Calculated properties

[HSE06] BeHgGeSe4 [I-4]: mean electron mass = 0.15 m_e
[PET-OMat-S (machine-learned potential)] Cr1 Mo7 [No. 123]: bulk modulus = 242 GPa
[r2SCAN] InGaAl3Sb5 [R3m], -3% biaxial strain in the (0001) plane: volume = 29.2 Å³/atom
[LDA] Hg2 Sb2 Zn1 [No. 156], (0001) biaxial strain, ε = -1%: density of states within about 0.2 eV of the Fermi level = 0.446 states/eV per atom
[PBEsol] calcium carbide [No. 139], (110) biaxial strain, ε = -1.2%: strain normal to the (110) plane = 0.416 %
[LDA] TaMo3Se8 [P-6m2], +0.8% biaxial strain in the (0001) plane: calculated band gap = 0.00 eV
[r2SCAN] ordered In0.625Al0.375P0.5Sb0.5 [No. 160]: lattice constant a = 4.299 Å, lattice constant c = 84.43 Å, density = 4.668 g/cm³, mean distance to the nearest neighbour = 2.559 Å, shortest distance from In to its first shell of neighbours = 2.545 Å, longest distance from In to its first shell of neighbours = 2.833 Å
[PBEsol] Ge1 Pt1 Ti1 [No. 11], constrained to the VPtGe lattice: elastic Debye temperature = 347.5 K
[HISS] Ge3 Mo5 [No. 140], sheared by +1.5% between the [100] and [001] axes: calculated band gap = 0.00 eV; vs experiment: unstrained Ge3 Mo5 (I4/mcm): band gap = 0 eV (metallic, no gap)
[HSE06] Bi1 La4 Te3 [No. 65] (remark: without LO-TO splitting): top optical phonon = 148 cm-1
[r2SCAN] Ta6W5Nb [Immm], -1% biaxial strain in the (001) plane: lattice constant a = 4.536 Å, lattice constant b = 6.408 Å, lattice constant c = 13.89 Å, density = 17.26 g/cm³, mean distance to the nearest neighbour = 2.773 Å, shortest distance from Nb to its first shell of neighbours = 2.788 Å
[HSE06] Mg1 N2 Ti1 [No. 156]: calculated band gap = 2.63 eV